Simulation summary

When adsorbed atomic O on fluorinated monoclinic HfO2(001) with 7.6 × 10¹⁴ bridging F atoms/cm² (surface coverage 0.95 nm⁻²) is calculated with r2SCAN on r2SCAN+rVV10 geometries (remark: one of several forms of this termination; the surface is metastable, as it has a lower form), the adsorbate-induced VL shift vs. the surface before adsorption is 0.02 eV.
When the adsorbed product of the step O-ZnCl* + H → O-Zn* + HCl (earlier: ZnCl2 binds at O-H and loses Cl as HCl) on low-cristobalite SiO2 (101) facet terminated by single silanols at 4.9/nm² (surface coverage 0.61 nm⁻²) is calculated with r2SCAN on r2SCAN+rVV10 geometries (remark: the product may have lower forms), the adsorbate-induced VL shift vs. the surface before adsorption is -0.44 eV.